Simulation summary

Task: estimate the DFT (PBEsol) result for Ba5Se4Te (I4/m).
Answer: θD from elastic constants 204.1 K

Task: estimate the HSE06 hybrid DFT result for MgSc2In (P4/mmm).
Answer: θD from elastic constants 373.6 K

Q: What does MACE-MPA-0 (machine-learned potential) give for Ta2GeP (Pc)?
A: The θD from elastic constants is 366.3 K.

Task: estimate the DFT (PBEsol) result for Mg4ZnS3Se2 (R3m).
Answer: θD from elastic constants 293.8 K

Q: What does PBEsol+D3(BJ) give for Ba3S2Te (P-3m1)?
A: The θD from elastic constants is 228.7 K.

Q: What does DFT (PBEsol) give for CdHg3Zn4S8 (P3m1)?
A: The θD from elastic constants is 235.5 K.

Task: estimate the HSE06 hybrid DFT result for Ba2Au3Ga (Pmm2).
Answer: θD from elastic constants 150.9 K

Q: What does DFT (PBEsol) give for La4O4TeS (Cmmm)?
A: The θD from elastic constants is 264.7 K.

Q: What does DFT (PBEsol) give for La2CuGe (Fm-3m)?
A: The θD from elastic constants is 190.1 K.

Q: What does HISS give for Hf2AgIn (P4/mmm)?
A: The θD from elastic constants is 239.3 K.

Task: estimate the DFT (PBEsol) result for HgGaAlSe4 (I-4).
Answer: θD from elastic constants 211.0 K

Task: estimate the PET-MAD-S 1.6 (machine-learned potential) result for Cu2CdGeTe2Se2 (Fmm2).
Answer: θD from elastic constants 211.1 K

Q: What does DFT (PBEsol) give for Sc2AlN3 (C2/m)?
A: The θD from elastic constants is 933.9 K.

Task: estimate the PET-MAD-S 1.6 (machine-learned potential) result for Sr2AuAs (R3m).
Answer: θD from elastic constants 174.2 K

Q: What does HSEsol give for TiTa3Si2 (Fmm2)?
A: The θD from elastic constants is 466.4 K.

Task: estimate the HSE06 hybrid DFT result for ZrGaAl2 (I4/mmm).
Answer: θD from elastic constants 526.4 K

Task: estimate the DFT (PBEsol) result for GaAlSb2 (P-4m2).
Answer: θD from elastic constants 267.3 K

Q: What does DFT (PBEsol) give for SrCd5Se6 (C2/m)?
A: The θD from elastic constants is 241.0 K.

Q: What does DFT (PBEsol) give for Au2GaAlO4 (Pnnm)?
A: The θD from elastic constants is 382.4 K.

Task: estimate the HSE06 hybrid DFT result for VMoC2 (R3m).
Answer: θD from elastic constants 865.0 K

Q: What does DFT (PBEsol) give for MgSiO3 (magnesium metasilicate) (R3c)?
A: The θD from elastic constants is 995.8 K.
When MgSiO3 (phase not stated) is measured, the Debye temperature is 710 K.

Q: What does DFT (PBEsol) give for SnGe4C (P3m1)?
A: The θD from elastic constants is 303.9 K.

Task: estimate the DFT (PBEsol) result for TaIrAl (Imma).
Answer: θD from elastic constants 374.2 K

Task: estimate the HSE06 hybrid DFT result for K2TiH6 (P-62m).
Answer: θD from elastic constants 522.2 K